compound	case	functional	remark	result
m-HfO2	C dopant on a Hf site (CHf), neutral, C relaxed off the site, like an interstitial beside a vacancy, 1e20 defects/cm³, averaged over directions	r2SCAN + T-matrix and Boltzmann transport	this method missed its lab check; the host's anharmonic force constants fit less well than usual	lattice thermal conductivity at 300 K with defect scattering from the mass difference only 12.2 W/mK; lattice thermal conductivity at 300 K with defect scattering from force-constant changes only 9.00 W/mK
cubic diamond (C)	Rh at a substitutional site (RhC), charge +1, no free-carrier scattering, 1e20 defects/cm³	HSE06 (partly with r2SCAN force constants) + T-matrix and Boltzmann transport	the same calculation in r2SCAN missed its lab check on dopants that give free carriers; from a small supercell, whose images affect the defect strongly	lattice contribution to thermal conductivity at 300 K including boundary scattering with L_b = 20 nm 65.5 W/mK; lattice contribution to thermal conductivity at 300 K including boundary scattering with L_b = 100 nm 185 W/mK; lattice contribution to thermal conductivity at 300 K including boundary scattering with L_b = 1000 nm 369 W/mK